perovskite SrTiO3 with 1 Sr replaced by Ba in a supercell of 4 formula units ((001) film clamped to the lattice of LaNiO3, space group Cmm2) was studied in r²SCAN+rVV10 (remark: not checked against measurements; for one orientation of the dopants), where its share of O in the valence band edge equals 0.98 and its share of Ti in the conduction band edge equals 0.95.
Within r²SCAN+rVV10, a perovskite (SrTiO3)_4 cell with 1 H inserted interstitially and In occupying 1 of the Ti positions (lowest arrangement found, stress-free, space group P1) (remark: not checked against measurements) is found to have a share of O in the valence band edge of 0.97 and a share of Ti in the conduction band edge of 0.95.
Within r²SCAN+rVV10, rutile TiO2 with 2 Ga for Ti and 1 O vacancy in 8 formula units (lowest arrangement found, (001) film at 0% biaxial strain, space group Cm) (remark: not checked against measurements) is found to have a share of O in the valence band edge of 0.98, a share of Ti in the conduction band edge of 0.88, a share of Ga in the conduction band edge of 0.06 and a share of O in the conduction band edge of 0.06.
Within r²SCAN+rVV10, rutile TiO2 with 1 Al for Ti and 1 interstitial H in 8 formula units (lowest arrangement found, (101) film clamped to the lattice of RuO2, space group P1) (remark: not checked against measurements; for one orientation of the dopants) is found to have a share of O in the valence band edge of 0.96, a share of Ti in the conduction band edge of 0.95 and a share of O in the conduction band edge of 0.05.
Within r²SCAN+rVV10, the perovskite phase of NaTaO3 ((001) film at 0% biaxial strain, space group Pnma) (remark: not checked against measurements) is found to have a share of O in the valence band edge of 0.98, a share of Ta in the conduction band edge of 0.95 and a share of O in the conduction band edge of 0.05.
perovskite CaHfO3 ((110) film at -2% biaxial strain, space group Pnma) was studied in r²SCAN+rVV10 (remark: not checked against measurements), where its share of O in the valence band edge equals 0.94, its share of Hf in the valence band edge equals 0.05, its share of Hf in the conduction band edge equals 0.85, its share of O in the conduction band edge equals 0.08 and its share of Ca in the conduction band edge equals 0.07.
Within r²SCAN+rVV10, the rutile modification of TiO2 ((110) film strained 50% of the way to the lattice of MoO2, space group Imma) (remark: not checked against measurements) is found to have a share of O in the valence band edge of 0.94, a share of Ti in the valence band edge of 0.06, a share of Ti in the conduction band edge of 0.95 and a share of O in the conduction band edge of 0.05.
Within r²SCAN+rVV10, rutile TiO2 with 1 Al for Ti and 1 interstitial H in 8 formula units (lowest arrangement found, (101) film clamped to the lattice of MoO2, space group P1) (remark: not checked against measurements; for one orientation of the dopants) is found to have a share of O in the valence band edge of 0.95, a share of Ti in the conduction band edge of 0.92 and a share of O in the conduction band edge of 0.08.
anatase TiO2:Ba,F (1 Ba replacing Ti, 2 F replacing O, 8-formula-unit cell) (lowest arrangement found, stress-free, space group P-42m) was studied in r²SCAN+rVV10 (remark: not checked against measurements), where its share of O in the valence band edge equals 0.92, its share of F in the valence band edge equals 0.05 and its share of Ti in the conduction band edge equals 0.98.
Within r²SCAN+rVV10, rutile TiO2 with 2 Al_Ti and 1 V_O per 8-f.u. cell (lowest arrangement found, (001) film at +1% biaxial strain, space group Cm) (remark: not checked against measurements) is found to have a share of O in the valence band edge of 0.97, a share of Ti in the conduction band edge of 0.89 and a share of O in the conduction band edge of 0.09.
rutile TiO2 with 2 Al_Ti and 1 V_O per 12-f.u. cell (one quasi-random cell, stress-free, space group P1) was studied in r²SCAN+rVV10 (remark: not checked against measurements), where its share of O in the valence band edge equals 0.98, its share of Ti in the conduction band edge equals 0.94 and its share of O in the conduction band edge equals 0.06.
Within r²SCAN+rVV10, rutile-structured TiO2 with Ti-site Ge substitution (4 in 8 f.u.) (one quasi-random cell, stress-free, space group Cm) (remark: not checked against measurements) is found to have a share of O in the valence band edge of 0.99, a share of Ti in the conduction band edge of 0.81, a share of Ge in the conduction band edge of 0.10 and a share of O in the conduction band edge of 0.08.
Within r²SCAN+rVV10, perovskite CaSnO3 (stress-free, space group Pnma) (remark: not checked against measurements) is found to have a share of O in the valence band edge of 0.93, a share of O in the conduction band edge of 0.52, a share of Sn in the conduction band edge of 0.39 and a share of Ca in the conduction band edge of 0.09.
Within r²SCAN+rVV10, perovskite SrHfO3 with 1 Hf replaced by Si in a supercell of 8 formula units (stress-free, space group R-3) (remark: not checked against measurements) is found to have a share of O in the valence band edge of 0.97, a share of Hf in the conduction band edge of 0.79, a share of Sr in the conduction band edge of 0.14 and a share of O in the conduction band edge of 0.07.
Within r²SCAN+rVV10, perovskite BaTiO3 with 1 Hf for Ti in 8 formula units (stress-free, space group R3m) (remark: not checked against measurements) is found to have a share of O in the valence band edge of 0.99, a share of Ti in the conduction band edge of 0.87 and a share of O in the conduction band edge of 0.10.
Within r²SCAN+rVV10, rutile TiO2 with 1 Te for Ti in 8 formula units (stress-free, space group Cm) (remark: not checked against measurements) is found to have a share of O in the valence band edge of 0.58, a share of Te in the valence band edge of 0.22, a share of Ti in the valence band edge of 0.20 and a share of Ti in the conduction band edge of 0.96.
rutile TiO2 codoped with 1 Al_Ti and 1 F_O per 8 f.u. (lowest arrangement found, (110) film clamped to the lattice of IrO2, space group Cm) was studied in r²SCAN+rVV10 (remark: not checked against measurements), where its share of O in the valence band edge equals 0.99, its share of Ti in the conduction band edge equals 0.94 and its share of O in the conduction band edge equals 0.05.
Within r²SCAN+rVV10, anatase TiO2 ((112) film at -2% biaxial strain, space group C2/c) (remark: not checked against measurements) is found to have a share of O in the valence band edge of 0.97 and a share of Ti in the conduction band edge of 0.98.
Within r²SCAN+rVV10, TiO2 (anatase, 8 f.u. cell, 3 Ce in place of Ti) (one quasi-random cell, stress-free, space group P1) (remark: not checked against measurements; the anatase cell is probably only metastable; the anatase cell is partly reconstructed; functionals give different forms of the anatase cell; the relaxation didn't fully converge) is found to have a share of O in the valence band edge of 0.91, a share of Ti in the valence band edge of 0.07 and a share of Ce in the conduction band edge of 0.98.
Within r²SCAN+rVV10, the rutile modification of TiO2 ((101) film clamped to the lattice of RuO2, space group P21/c) (remark: not checked against measurements) is found to have a share of O in the valence band edge of 0.97 and a share of Ti in the conduction band edge of 0.96.
perovskite SrHfO3 with 1 Al for Hf and 1 F for O in 8 formula units (lowest arrangement found, stress-free, space group P1) was studied in r²SCAN+rVV10 (remark: not checked against measurements), where its share of O in the valence band edge equals 0.96, its share of Hf in the conduction band edge equals 0.81, its share of Sr in the conduction band edge equals 0.12 and its share of O in the conduction band edge equals 0.07.
Ti-site co-substituted CaTiO3 perovskite (1 Al + 1 Nb, 8-f.u. cell) (lowest arrangement found, stress-free, space group P-1) was studied in r²SCAN+rVV10 (remark: not checked against measurements), where its share of O in the valence band edge equals 0.95, its share of Ti in the conduction band edge equals 0.77, its share of Nb in the conduction band edge equals 0.17 and its share of O in the conduction band edge equals 0.05.
the perovskite phase of SrTiO3 ((110) film at +3% biaxial strain, space group Cc) was studied in r²SCAN+rVV10 (remark: not checked against measurements), where its share of O in the valence band edge equals 0.98, its share of Ti in the conduction band edge equals 0.91 and its share of O in the conduction band edge equals 0.07.
rs-MgO (16-f.u. supercell, 4 Mg replaced with Be) (one quasi-random cell, (001) film at 0% biaxial strain, space group P1) was studied in r²SCAN+rVV10 (remark: not checked against measurements), where its share of O in the valence band edge equals 0.97, its share of O in the conduction band edge equals 0.51, its share of Mg in the conduction band edge equals 0.33 and its share of Be in the conduction band edge equals 0.16.